Simulation summary

According to harmonic transition-state theory on RPBE//rev-vdW-DF2, the reaction Ru(chd)(CO)3* → Ru(cyclo[CH2CHCHCHCHCH])(CO)3* + H* on Al-terminated RuAl(100) (chd: 1,3-cyclohexadiene) (remark: the barrier may be too low, as DFT didn't follow the whole path) has a log10(k$_{rev}$/s⁻¹) at 300 °C, per site at unit coverages of 4.3 and a log10 of the reactive uptake coefficient per gas-surface collision at T = 300 °C of -12.9.
According to transition-state theory on optB88-vdW//r2SCAN+rVV10, bis(ethylcyclopentadienyl)ruthenium adsorbed on a full inhibitor layer of thiophene (bound by thiophene → C4H4S*; 2.5 per nm²), less one molecule per cell, on bare Ru(0001) slab (1.57 nm² of surface per supercell) (remark: not checked against measurements; with estimated vibrations) has an Arrhenius E$_a$ for molecular desorption at 250 °C of 1.17 eV, a lg(k$_{des}$/s⁻¹), molecular desorption, T = 150 °C of 4.2, a lg(k$_{des}$/s⁻¹), molecular desorption, T = 250 °C of 6.9 and a lg(k$_{des}$/s⁻¹), molecular desorption, T = 350 °C of 8.7.
At the PBE0-D3(BJ)//ωB97X-D3(BJ) level, the formation of the SbOBr⁺/Br⁻ ion pair in electron collisions with free SbOBr$_2$ molecules (remark: not checked against measurements) shows a reaction threshold energy from thermochemistry at 0 K of 7.78 eV.
According to scalar-relativistic Hartree-Fock, the B + Sc system (two neutral atoms in free space) (lowest-energy state found, with respect to the isolated atoms) (remark: not checked against measurements) has a pair potential V(r) at r = 0.35 Å of 719.2 eV, a pair potential V(r) at r = 0.4 Å of 517.3 eV, a pair potential V(r) at r = 0.45 Å of 385.5 eV, a pair potential V(r) at r = 0.5 Å of 295.3 eV, a pair potential V(r) at r = 0.6 Å of 179.7 eV and a pair potential V(r) at r = 0.7 Å of 108.0 eV.
According to HSE06, V_O near the a-Al$_2$O$_3$/a-InGaZn$_4$O$_7$ interface (at a depth of 0.2 Å in amorphous InGaZn$_4$O$_7$ from interface 2, with 1 Al, 1 In and 1 Zn nearest neighbors) (remark: one site in one model; one charge is only metastable; the glass itself may hold the carrier; a lower structure may be missing; this method missed its lab check) has an E(+2/+1) − E$_V$, with E$_V$ of amorphous InGaZn$_4$O$_7$ of 2.71 eV, a trap level (+2/+1) below E$_C$ of a-InGaZn$_4$O$_7$ of -0.24 eV, an E(+2/+1) − E$_V$, with E$_V$ of amorphous Al$_2$O$_3$ of 2.82 eV and a trap level (+2/+1) below E$_C$ of a-Al$_2$O$_3$ of 2.62 eV.
According to PBEsol, the nonpolar orthorhombic Pbcn polymorph of HfO$_2$ at an Mg cation fraction of 3.12% and a compensating O-vacancy site fraction of 1.56% (Hf$_{31}$MgO$_{63}$ SQS supercell, one configuration, matched to the polar phase's (001) plane at -1% biaxial strain, own lowest-energy orientation) (remark: not checked against measurements) has an energy referenced to the polar Pca21 film of 66.9 meV per formula unit.
At the r2SCAN+rVV10 on r2SCAN geometries level, brittle cleavage parallel to the (010) crystallographic plane of hafnium oxide (P2$_1$/c) (baddeleyite form, cell edges a < b < c, 100° between a and c, bulk layer spacing 0.08 Å at the cut, each face ending in oxygen) (remark: not checked against measurements) shows an unrelaxed work of separation (both surfaces combined) of 6.85 J/m2 and a critical stress σ$_c$ for rigid cleavage, estimated at the r²SCAN peak-stress opening of 48.5 GPa.
At the PBEsol ΔSCF on r2SCAN geometries level, a Si–N defect pair (Si$_\text{Ga}$–N$_\text{i}$) in alpha-gallium nitride (charge 0, atom: Si with 4 N at 1.66 to 1.79 Å, part of the defect) (remark: such values missed their lab check; the frozen core may make Si's shifts 10 to 20% too large) shows a Si 2p core-level binding energy shift relative to substitutional Si on the Ga site in charge state +1 of -1.07 eV.
According to r2SCAN, an O atom (bonded to 2 Ga and 1 Zn; 2.91 Å from the defect) at an O vacancy holding one H (charge -1; as H on metal; the missing O was bonded to 3 Ga; nearest metals Ga at 1.8 Å, Ga at 2.2 Å, Ga at 2.4 Å, Ga at 2.8 Å and Zn at 3.2 Å) in amorphous oxide with a metal composition of In:Ga:Zn = 1:4:1 (remark: not checked against measurements; a learned potential made the glass; it may ionize in a larger cell; metals trap two of the electrons, and in HSE06 such forms are almost never as stable as charge +1; without the cell's charged background, about 0.2 eV higher per unit of positive charge; with the core hole its sign may differ) has an initial-state O 1s binding energy relative to the average for oxygen in the defect-free film of -0.03 eV and an initial-state chemical shift of the O 1s XPS binding energy from the same atom's defect-free value of -0.19 eV.
According to HSE06 ΔSCF on r2SCAN geometries, C on O's site next to F on O's site in bixbyite In2O3 (Ia-3) (charge +1, atom: F with 4 In at 2.17 to 2.57 Å and 3 O at 2.73 to 2.80 Å, part of the defect) (remark: such values missed their lab check, which had only other elements) has a F 1s core-level binding energy shift relative to substitutional F on the O site in charge state +1 of -0.61 eV.
According to ωB97M-V/SMD//B3LYP-D4 with 12 explicit outer waters, [Fe(NO$_3$)$_3$(H$_2$O)$_2$] dissolved in water (pentagonal bipyramidal, sextet, ligand bound by 5 O; ligand, in any protonation state: nitrate) has an intrinsic atomic orbital charge summed over the explicit outer waters of 0.27 e.
At the RPBE-D3//r2SCAN+rVV10 level, Cl2 adsorbed on hydroxylated rutile SnO2(110), with 4.7 terminal OH and 4.7 bridging OH per nm² (coverage 0.78 per nm², intact) (remark: not checked against measurements; depends on the slab's thickness) shows an electronic adsorption energy ΔE$_{ads}$, exothermic negative of -0.33 eV.
At the r2SCAN level, an O atom (bonded to 2 Ga and 1 Zn; to 2 Ga and 2 Zn without the defect; 3.54 Å from the defect) at interstitial H (charge -1; as H on metal; nearest metals Ga at 1.6 Å, Zn at 1.8 Å, Zn at 2.8 Å, Ga at 2.9 Å and Ga at 2.9 Å) in amorphous gallium zinc oxide with an atomic Ga:Zn ratio of 1:2 (remark: not checked against measurements; a learned potential made the glass; usually not the lowest form at this charge; without the cell's charged background, about 0.2 eV higher per unit of positive charge; with the core hole its sign may differ) shows an initial-state O 1s binding energy relative to the average for oxygen in the defect-free film of 0.50 eV and an initial-state chemical shift of the O 1s XPS binding energy from the same atom's defect-free value of -0.15 eV.
At the r2SCAN level, one impact of a neutral 5 eV Ar atom on graphite (0001) substrate (snapshot at maximum force on the projectile, 60° off normal, 0 K slab, initial line of flight 1.80 and 0.95 Å from two outermost-layer C atoms) (remark: not checked against measurements; one trajectory, not a mean) shows an E$_{pot}$ relative to the resting slab plus the isolated projectile of 0.85 eV.
According to PBEsol, Sr-site-substituted SrTiO$_3$ in the perovskite structure (3 Ba per 4 f.u.) (lowest arrangement found, (001) film at +3% biaxial strain, space group Pmm2, pseudocubic axes a ≤ b) (remark: not checked against measurements; for one orientation of the dopants; the cell is polar, so this may be a frozen ferroelectric's response; omits the quantum motion that keeps real SrTiO3 non-polar; includes local shifts around the defects) has an ionic polarization P$_{ion}$ (nominal charges) of 32.7 μC/cm2.
According to ωB97M(2)//PBE0-D3(BJ), gaseous RhCl2 has an E$_{BS}$(M$_S$ = 1/2) − E(S = 3/2) of 42.3 kJ/mol.
At the r2SCAN+rVV10 level, the reaction N-H* + Ru(tmm)(CO)3 → N-Ru(CO)3(tmm·H)* (Ru(tmm)(CO)3 = tricarbonyl(trimethylenemethane)ruthenium) at a full inhibitor layer of hexafluoroacetylacetone (enol) (bound by Hhfac + NH2* → C5HO2F6* + NH3; 1.7 per nm²), less one molecule per cell, on amorphous Si3N4 with 4.3 NH2 and 4.3 NH per nm² (1.16 nm² cell) (remark: not checked against measurements; its edge-sharing tetrahedra may be unusually reactive; one patch of a glass that a learned potential made; the slab has a lower form) shows an energy of the transition state with respect to the separated reactants of 0.39 eV, a surface reaction barrier starting from the adsorbed state of 1.16 eV, a shift of the transition-state energy by the inhibitor, inhibited less uninhibited surface, each at its best site of 0.01 eV and a reaction energy before product desorption, relative to the separated reactants of -0.40 eV.
According to r2SCAN with semicore states, an O atom (bonded to 1 Ga and 3 Zn at 1.84 to 2.08 Å) in amorphous In-Ga-Zn oxide (In:Ga:Zn = 1:3:6) (defect-free, quenched sample 1) (remark: such values missed their lab check; a learned potential made the glass) has a ¹⁷O quadrupolar coupling constant C_Q of -1.36 MHz.
At the ωB97X-D3(BJ) level, gaseous GeF2⁺ (doublet, cation of: difluorogermylene) shows a net Hirshfeld charge on the Ge atom of 1.14 e, a charge on each fluorine atom by Hirshfeld partitioning of -0.07 e, a Hirshfeld spin population on the Ge atom of 0.67 and a Hirshfeld spin population per F atom of 0.17.
At the HSE06 on r2SCAN geometries level, an In atom (bonded to 5 O; 3.25 Å from the defect) at an O vacancy holding one H (charge -1; as H on metal; the missing O was bonded to 3 In; nearest metals In at 1.7 Å, In at 1.9 Å, In at 2.4 Å, Ga at 3.4 Å and In at 3.4 Å) in amorphous indium gallium oxide with an atomic In:Ga ratio of 1:1 (remark: such values missed their lab check, which had only other elements; a learned potential made the glass; metals trap two of the electrons, and in HSE06 such forms are almost never as stable as charge +1) shows a C_Q(¹¹⁵In) of 169 MHz.
At the HSE06 on r2SCAN geometries level, a Zn atom (bonded to 4 O; 3.10 Å from the defect) at interstitial H (charge -1; as H on metal; nearest metals In at 1.8 Å, Zn at 2.0 Å, In at 2.8 Å, In at 2.9 Å and Ga at 2.9 Å) in amorphous oxide with a metal composition of In:Ga:Zn = 2:1:1 (remark: such values missed their lab check; a learned potential made the glass; usually not the lowest form at this charge) shows a C_Q(⁶⁷Zn) of 15.0 MHz.
According to r2SCAN + defect scattering theory, B at an interstitial site in zirconium disilicide (Cmcm) (remark: not checked against measurements) has a Tr(Δρ$_0$)/(3c) (c → 0) of 35.4 μΩ cm per at.%, a dρ_0,a/dc (c → 0) of 25.6 μΩ cm per at.%, a b-axis residual resistivity per atomic percent in the dilute limit of 58.0 μΩ cm per at.% and a Δρ$_0$,c per at.% in the dilute limit of 22.6 μΩ cm per at.%.
At the HSE06 on r2SCAN geometries level, an O atom (bonded to 3 In; to 3 In and 1 Zn without the defect; 2.68 Å from the defect) at an O vacancy holding two H (charge 0; as two H on metals; the missing O was bonded to 3 In and 1 Zn; nearest metals In at 2.1 Å, In at 2.1 Å, In at 2.1 Å, In at 3.3 Å and In at 3.8 Å) in amorphous oxide with a metal composition of In:Ga:Zn = 4:1:1 (remark: such values missed their lab check; a learned potential made the glass; includes a lasting rearrangement of the glass) shows a ¹⁷O quadrupolar coupling constant C_Q of 5.89 MHz.
According to r2SCAN+rVV10, polar orthorhombic (Pca21) Hf0.5Zr0.5O2 with Mg on 3.12% of the cation sites and compensating vacancies on 1.56% of the O sites ((001) film at -3% biaxial strain, one quasi-random Zr16Hf15MgO63 cell) has an effective coordination number around O of 3.4 and a mean interatomic distance from O to its bonded neighbors of 2.109 angstrom.
According to r2SCAN-D4//ωB97X-D3(BJ), the gas-phase dissociative ionization e⁻ + Nb(NtBu)Br3 → Nb(NtBu)Br2⁺ + Br + 2 e⁻ (remark: not checked against measurements) has a reaction threshold energy from thermochemistry at 0 K of 11.42 eV.
At the a collision-limit estimate on CCSD(T)//PBE0-D3(BJ) level, the gas-phase reaction Ir(MeCp)(C2H4)2 → Ir(C2H4)2 + MeCp (remark: not checked against measurements) shows a maximum possible log10 k∞ at 200 °C, k∞ in s⁻¹ of -20.1, a maximum possible log10 k∞ at 300 °C, k∞ in s⁻¹ of -13.0 and a maximum possible log10 k∞ at 400 °C, k∞ in s⁻¹ of -8.0.
At the HSE06 on r2SCAN geometries level, a Ga atom (bonded to 4 O; 2.12 Å from the defect) at an O vacancy (charge +2; the missing O was bonded to 1 Ga and 2 Zn; nearest metals Zn at 2.0 Å, Ga at 2.1 Å, Zn at 2.3 Å, In at 3.5 Å and Ga at 3.6 Å) in amorphous oxide with a metal composition of In:Ga:Zn = 4:2:3 (remark: such values missed their lab check; a learned potential made the glass) shows a ⁷¹Ga quadrupole coupling constant (C_Q) of -18.8 MHz.
At the ωB97X-D3(BJ) level, gaseous GeCl3(OH)⁻ (doublet, anion of: trichloro(hydroxy)germane) shows a largest Cl–Ge–O bond angle of 104 °.
According to PBEsol, wurtzite AlN with Ca on 16.7% of the cation sites and Hf on 16.7% of the cation sites ((0001) film at +1% biaxial strain, one quasi-random Al32Ca8Hf8N48 cell) (remark: the same calculation in r2SCAN+rVV10 missed its lab check) has a high-frequency dielectric constant perpendicular to the c axis of 5.43 and an ε∞ (E ∥ c) of 5.67.
According to HISS, a dangling bond on an N atom bonded to two Ga atoms and one Al atom close to the Al$_{0.25}$Ga$_{0.75}$N(0001)/Al$_2$O$_3$ interface (1.1 Å into the Al0.25Ga0.75N from interface 2, the N face, (000-1), of Al0.25Ga0.75N against Al2O3, total charge +1, reaction: among the atoms of N-H + H on an anion, a step that breaks N-H and O-H and forms N-H and O-H) (remark: one path at one site in one model; not checked against measurements) has a reaction energy, ΔE of 0.00 eV.
According to ωB97M(2)//PBE0-D3(BJ), the gas-phase reaction [GaCl2(SH)]2 → 2 GaCl2(SH) (remark: not checked against measurements) has a dissociation enthalpy (T = 298 K) of 122.9 kJ/mol.
At the HSE06 ΔSCF on r2SCAN+rVV10 geometries level, a C atom (in CH2O; bonded to 2 H and O, and to O of the surface) of reacted HCHO (turned into CH3O2 (with OH from the slab, on Si)) on low-cristobalite SiO$_2$ (101) facet terminated by single silanols at 4.9/nm² (at a coverage of 0.61/nm²) (remark: not checked against measurements; other products may be lower) shows a shift in C 1s binding energy from that of C bonded to 2 H and O in HCHO vapor of -0.62 eV.